First-principles data

Ba3Mg2Zn (space group P4/mmm) | HSE03 | density of states within about 0.4 eV of the Fermi energy 0.818 states/eV per atom
Ti2VO5 (space group C2/c) | HISS | calculated largest gap near EF 0.877 eV | calculated ε(lowest unoccupied) − ε(highest occupied) 0.877 eV | highest spin magnetic moment among all atomic sites 2.223 Bohr magnetons
Ti3Ta5Si8 (space group Cm) | HSE06 | V/N 14.9 A^3/atom
Zr2Hf3N4 (space group C2/m) | r2SCAN | density of states within about 0.2 eV of the Fermi energy 0.353 states/eV per atom
Mn2Te3 (space group P6_3/mcm), (10-11) facet, 4.0 Å film | LDA | work function Φ 4.89 eV
niobium disulfide (NbS2) (space group R3m), sheet, 1 layer | vdW-DF2 | work function Φ 5.68 eV
PdRuLa2 (space group Fm-3m), (110) facet, 7.5 Å film | optB88-vdW | density of states within about 0.2 eV of the Fermi energy 0.878 states/eV per atom
Hf2Ti5C2N5 (space group P-1), neutral missing N atom (next to 3 Hf and 3 Ti), 28-atom cell | r²SCAN+SOC | density of states within about 0.4 eV of the Fermi energy 0.336 states/eV per atom
PtIrSi4 (space group Fddd), Sb dopant on a Si site, 1 in 16 | SevenNet-l3i5 (machine-learned potential) | substitutional energy 0.91 eV
Ni4Ag3In3 (space group P-3m1), neutral Ni interstitial, 30-atom cell, from the pure elements | LDA (remark: doubtful: it includes the strain energy of another functional's geometry) | defect formation enthalpy ΔHf -0.44 eV
Cu3MnTe4 (space group P-43m), neutral Mn antisite on the Te site, 32-atom cell | PBEsol+DMFT | maximum PM-phase persistent d-shell moment 4.103 Bohr magnetons | max. instantaneous d moment 4.157 Bohr magnetons
Rb2Li4Ac2Bi3Sb (space group Cm) | HSE06 | polycrystalline shear modulus in the Voigt-Reuss-Hill approximation 18.50 GPa | E_VRH 43.90 GPa | mixing energy relative to RbLi2AcBi2 and RbLi2AcSb2 in the P-3m1 structure 0.706 meV atom⁻¹ | isotropic Poisson ratio (VRH) 0.186 | longitudinal wave velocity of the polycrystalline aggregate 2.868 km/s | transverse sound velocity vt of the polycrystalline aggregate 1.780 km/s
Ni7Zr2 (space group C2/m), (001) facet, 17.9 Å film | r2SCAN | density of states within about 0.2 eV of the Fermi energy 0.952 states/eV per atom
SnGa2Mn2 (space group P-3m1), (0001) facet, 5.0 Å film | optPBE-vdW | work function Φ 4.63 eV
hexagonal lithium peroxide, Fe dopant on a Li site (site 1 of 2), 1 in 36 | PBEsol+SOC | total spin moment ms of the cell 2.997 Bohr magnetons | highest spin magnetic moment among all atomic sites 2.921 Bohr magnetons | maximum absolute site-resolved orbital moment m_orb 0.591 Bohr magnetons
Ca3RhCu (space group Pmmn) | PET-OMAD-S (machine-learned potential) | V/N 24.2 A^3/atom
AlCdSbSe (space group R3m), (11-20) facet, 10.8 Å film | mBEEF (remark: doubtful: it includes the strain energy of another functional's geometry) | γ_surf 0.45 J/m2
Ga4YbMg (space group P-6m2), (11-20) facet, 4.4 Å film | HSE06 | density of states within about 0.2 eV of the Fermi energy 0.462 states/eV per atom
cobalt chromate (CoCrO4) (space group Cmcm), (110) facet, 13.4 Å film | HSE12s | net magnetic moment μ 0.61 μB/atom
Pt3TeS2Se3 (space group Cm), sheet, 1 layer | r²SCAN+D3(BJ) | energy of cleavage 0.42 J/m2
TaCaNO2 (space group I4/mcm), (100) facet, 10.9 Å film | r²SCAN+D3(BJ) | γ_surf 1.55 J/m2
PdLi2TeO6 (space group R3), Br dopant on a Te site, 1 in 4 | PET-OMat-S (machine-learned potential) | substitutional energy 6.28 eV
InAg2Zr (space group Fm-3m), (110) facet, 7.1 Å film | r²SCAN+SOC | γ_surf 1.26 J/m2
CoV8 (space group I4/mmm), (110) facet, 18.5 Å film | PBEsol | density of states within about 0.2 eV of the Fermi energy 1.155 states/eV per atom